Calculated properties

V6IrCo [I4/mmm] by DFT-PBEsol => volume 12.7 Å³/atom
Sn$_{3}$Se$_{2}$Te [P2/m, No. 10] by PET-OMAD-S (machine-learned potential) => volume 27.9 Å³/atom